Compound & Space group & System & Functional & Ru–P nearest-neighbour bond length for charge +1 [angstrom] & Δr(Ru) from the lattice site, q = +1 [angstrom] & Ru–P nearest-neighbour bond length for charge 0 [angstrom] & Δr(Ru) from the lattice site, q = 0 [angstrom] \\
\hline
InAlP2 & P-4m2 & Ru on Al's site & r2SCAN & 2.28 & 0.00 & 2.30 & 0.11 \\